We ran r2SCAN on an O atom (bonded to 2 In and 3 Zn; to 1 In and 3 Zn without the defect; 3.58 Å from the defect) at interstitial H (charge +1; as a hydroxyl; nearest metals In at 2.5 Å, Zn at 2.6 Å, In at 2.6 Å, Zn at 2.7 Å and Ga at 2.9 Å) in InGaZnO4 (amorphous, low density, 5.53 g/cm³) (remark: such values missed their lab check; a learned potential made the glass; includes a lasting rearrangement of the glass) and found that its ¹⁷O C_Q is -2.17 MHz and its η_Q is 0.48.